Calculated properties

Compound	Symmetry	System	Functional	γ_surf [J/m^2]
BiIn₃S₆(010) slab	P2₁/m, no. 11	7.7-Å-thick slab	PBEsol	0.43
Pb₂HgO₂Cl₂(010) slab	C2/m, no. 12	9.7-Å-thick slab	PBEsol	0.36